compound	space group	case	method	remark	result
polar orthorhombic (Pca21) Hf0.5Zr0.5O2 with Y on 6.25% of the cation sites and Ta on 6.25% of the cation sites	-	(001) film at 0% biaxial strain, one quasi-random Hf14Zr14Y2Ta2O64 cell, uniform polarization reversal with the polar and spacer layers swapping roles	r²SCAN+rVV10	not checked against measurements	ferroelectric switching barrier 52.9 meV per formula unit; total energy change on polarization reversal with the dopant configuration frozen -2.5 meV per formula unit; ferroelectric polarization Ps along c, half of the total reversal 2P_s 53.1 μC cm⁻²
amorphous In-Ga-Zn oxide (In:Ga:Zn = 1:1:2)	-	O atom (neighbours Ga at 1.87 Å (which has 3 O), Ga at 1.88 Å (4 O), In at 2.08 Å (4 O); 3.0 Å from the defect) at an O vacancy holding one H (charge 0; as H on metal; the missing O was bonded to 2 Ga and 1 Zn; nearest metals Ga at 1.5 Å, Zn at 2.0 Å, In at 3.0 Å, Zn at 3.2 Å and Zn at 3.3 Å)	r²SCAN	not checked against measurements; a learned potential made the glass; this form is never the stable one in HSE06	isotropic ¹⁷O hyperfine constant a_iso -84.0 MHz; smallest-magnitude principal value of the ¹⁷O hyperfine tensor -75.0 MHz; ¹⁷O hyperfine principal value (intermediate in magnitude) -76.0 MHz; principal ¹⁷O hyperfine coupling constant of largest magnitude -102 MHz
rock-salt MgO	-	P in an interstitial position (Pᵢ), charge +3	r²SCAN + T-matrix	not checked against measurements; the defect's scattering is probably a little low; a charged defect's resonance can depend on the cell's size	lowest resonant phonon-scattering frequency, sharp or broad, from the scattering phase shifts 5.0 THz
GaP (F-43m) with 6.25% of the P atoms replaced by Te (1.5×10²¹ cm⁻³)	-	periodic array of neutral dopants, at the undoped r2SCAN lattice, no spin-orbit coupling	r²SCAN	the same calculation in HSE06 missed its lab check	m*_opt (undoped host, rigid bands, same electron concentration) 0.402 m0; unscreened plasma energy of the undoped host in the rigid-band approximation at the same electron concentration 2.30 eV
adsorbate-free Co (0001) facet	-	Sn atom (bonded to 3 Co of the surface) of reacted SnCl4 (split into Sn (on Co) and 4 × Cl (on Co)), coverage 1.19 per nm²	r²SCAN+rVV10	other products may be lower	shortest Sn(adsorbate)–Co(surface) bond length 2.53 angstrom; longest Sn–Co(surf) bond length 2.78 angstrom; vertical position with respect to the top non-H surface atom prior to adsorption 2.2 angstrom
CoSi₂	Fm3̄m	substitutional Sc on the Co site (ScCo)	r²SCAN	-	Sc Bader charge 1.34 e; μ(Sc) 0 μ_B; relaxation volume 16.6 Å³; shortest scandium-silicon distance 2.50 angstrom; shortest scandium-cobalt distance 3.15 angstrom
fluorinated β-Ga2O3(010), with 2.9 terminal F and 8.7 bridging F per nm²	-	etch step *GaF3 + HCl(g) → *GaF3-Cl + H (on 1 O), where Cl is shared with Ga (HCl splitting its H-Cl bond), 1.37 nm² cell	HSE06-D3(BJ)//r²SCAN+rVV10	the surface is metastable, as it has a lower form	calculated HOMO–LUMO gap of the thin slab before the step, including surface states 4.51 eV; highest occupied level of the slab relative to the vacuum level before reaction -9.85 eV; pre-reaction lowest unoccupied energy level of the slab with respect to vacuum -5.34 eV; calculated E_gap (thin slab, incl. surface states, TS) 3.28 eV
an uncharged 180° domain wall in an SnS-type monolayer of GeSe	-	at -2% strain along the armchair axis with the other axis held, started between two rows, two walls per 10 cells	GGA-PBEsol	not checked against measurements; the walls overlap; the wall may be at a saddle, and functionals differ widely	DW energy EDW (negative if the striped state is preferred) 15.32 meV/Å; ratio of the peak polar displacement between domain walls to that of the monodomain layer 0.43
gaseous SiI2(OCH3)2	-	-	ωB97X-D3(BJ)	-	net dipole moment 0.13 D
nitrogen on the oxygen site near the interface of a-HfO₂ on a-InGaZn₄O₇	-	5.5 Å into the amorphous HfO2 from interface 2, at a site bonded to 4 Hf	HSE	one site in one model; includes a wider rearrangement of the stack; not converged with the cell's size; this method missed its lab check	defect level (+5/+4) above EV of a-InGaZn₄O₇ 2.33 eV; depth of the (+5/+4) defect level below the conduction band edge of amorphous InGaZn₄O₇ 0.14 eV; defect level (+5/+4) above EV of a-HfO₂ 2.19 eV; depth of the (+5/+4) defect level below the conduction band edge of amorphous HfO₂ 3.36 eV; defect level (+4/-1) above EV of a-InGaZn₄O₇ 2.37 eV; depth of the (+4/-1) defect level below the conduction band edge of amorphous InGaZn₄O₇ 0.11 eV
gaseous Zn(OH)(acac)	-	name: (acetylacetonato)(hydroxo)zinc	G0W0@ωB97X-D3(BJ)//ωB97X-D3(BJ)	not checked against measurements	ionization energy of occupied level 20, counted from the highest, degenerate levels grouped 18.6 eV; ionization energy of occupied level 21, counted from the highest, degenerate levels grouped 19.8 eV; ionization energy of occupied level 22, counted from the highest, degenerate levels grouped 23.0 eV; ionization energy of occupied level 23, counted from the highest, degenerate levels grouped 24.3 eV; ionization energy of occupied level 24, counted from the highest, degenerate levels grouped 25.1 eV; ionization energy of occupied level 25, counted from the highest, degenerate levels grouped 29.0 eV
surface reaction SiH₂Cl₂(a) → SiHCl₂(a) + H(a) on the Si termination of TaSi₂(101̄2) in the presence of 11.8 preadsorbed Si atoms per nm²	-	1.53 nm² cell	rev-vdW-DF2	not checked against measurements	surface reaction energy ΔE, each adsorbate in its own cell -1.05 eV